Computed values

## a-SiO2 with an OH site density of 4.1 sites/nm², reaction C3H9Si* + H2 → C3H10Si + H* at a full inhibitor layer of (dimethylamino)trimethylsilane (bound by SiMe3(NMe2) + H* → SiC3H9* + C2H7N; 2.8 per nm²), 1.45 nm² cell
r2SCAN+rVV10 results
remark: one patch of a glass that a learned potential made; the slab has a lower form
qB(reacting O, TS) from Bader charge analysis: -1.55 e
qB(reacting Si, TS) from Bader charge analysis: 2.95 e